First-principles data

crystal  symmetry  case  method  result  measured
ScVCoB₆  #55  -  r²SCAN  D_calc 4.91 g/cm^3; E_compound − E_competing phases -4 meV atom⁻¹; cohesive energy per atom 6.32 eV atom⁻¹; D(EF) 0.41 per eV per atom  -
Cs3LiHfO4  P21/m  -  HSE06  magnetic moment per atom 0.00 μ_B/atom  -
Hg₂Ga₄GeSiP₈  #3  -  HSE06  ΔHf -0.27 eV atom⁻¹  -
Mg₂HfN₂  #164  compare: mixture  BEEF-vdW against the same mixture relaxed again  ΔE vs. competing-phase mixture (BEEF-vdW) 99 meV atom⁻¹  -
Au₃TaTe₄  #215  temperature: 300  r²SCAN+rVV10  r2SCAN-BTE phonon thermal conductivity at 300 K, maximised over all directions 1.83 W/(m·K); lattice contribution to the thermal conductivity at 300 K (directional average, single isotope per element, r2SCAN + BTE) 1.83 W/(m·K); 4-phonon to total scattering rate ratio for heat-carrying modes (phonon BTE, r2SCAN, 300 K) 21.2 %; phonon mean free path at 50% cumulative lattice thermal conductivity at 300 K (BTE, r2SCAN) 89.9 nm; a-axis lattice thermal conductivity at 300 K (r2SCAN, phonon BTE) 1.83 W/(m·K); b-axis lattice thermal conductivity at 300 K from the Boltzmann transport equation with r2SCAN 1.83 W/(m·K)  -
La₄Pt₃  #167  -  r²SCAN  D_calc 9.70 g/cm^3; E_compound − E_competing phases -6 meV atom⁻¹; cohesive energy per atom 5.81 eV atom⁻¹; D(EF) 0.82 per eV per atom  -
(OF₂)(PF₅)  #31  -  r²SCAN+rVV10  D_calc 2.51 g/cm^3; E_compound − E_competing phases 34 meV atom⁻¹; cohesive energy per atom 3.29 eV atom⁻¹  -
Ca₂ScTaO₆  #11  -  r²SCAN  ε∞ 4.31; min ω_opt(Γ) 85 cm-1; highest zone-centre phonon wavenumber with the longitudinal-optical (LO) correction 828 cm-1; average polar-mode frequency ⟨ω⟩ 116 cm-1; smallest principal static dielectric constant 25.6  -
Li₄Pd₃As  #139  -  r²SCAN  magnetic moment per atom 0.00 μ_B/atom  -
beta′-MoO3  P21/c  -  r²SCAN+U  bulk elastic modulus 35 GPa  -
MgInAlS₄  #160  -  r²SCAN  D_calc 3.08 g/cm^3; E_compound − E_competing phases 43 meV atom⁻¹; cohesive energy per atom 3.97 eV atom⁻¹  -
MgMo₃Te₄I₄  #160  -  r²SCAN+rVV10  atomic volume 29.5 Å³ per atom  -
Sc₂Hf₄C₇  #139  -  r²SCAN  bulk elastic modulus 200 GPa  -
KMn2HTe2  Pmmn  -  r²SCAN+rVV10  bulk elastic modulus 20 GPa  -
NiGeO₃  #148  -  r²SCAN+U  D_calc 6.18 g/cm^3; E_compound − E_competing phases 25 meV atom⁻¹  -
ScGaO₃  #160  temperature: 300  r²SCAN  lattice thermal conductivity along [001] at 300 K obtained by solving the BTE with r2SCAN force constants 11.43 W/(m·K)  -
PbSnW₂O₈  #5  -  r²SCAN+rVV10  D_calc 7.75 g/cm^3; cohesive energy per atom 5.89 eV atom⁻¹  -
K₆O  #164  -  r²SCAN, for the best-conducting or the mean polarisation  Epl of the lowest plasmon mode (best-conducting or average polarization) 2.83 eV  -
TiV₄C  #129  -  r²SCAN  magnetic moment per atom 0.00 μ_B/atom  -
TaNbMoB₆  #187  -  r²SCAN  atomic volume 9.1 Å³ per atom  -
tin(II) tetrafluoroborate  #5  -  HSE06+D3  magnetic moment per atom 0.00 μ_B/atom  -
YbTa₂O₆(101)  #62  -  r²SCAN  surface energy per unit area 1.21 J m⁻²  -
pyrochlore neodymium zirconate  -  -  r²SCAN  ΔHf -3.75 eV atom⁻¹  formation enthalpy -967.24 kcal/mol (298 K)
Hf4Co4SnSb3  P-43m  double counting: fixed, bands: r2scan, kelvin: 600, wavelength: 5000  r²SCAN+DMFT at 600 K with no U on the anions and a fixed double counting, paramagnetic, from the conductivity under 0.5 eV  DMFT plasma energy from the partial conductivity sum rule with a cutoff of 0.5 eV 2.38 eV  -